Computed values

Crystal, Symmetry, Theory, Elastic Debye temperature [K]
Ti2CAs, R3m, PBEsol, 518.8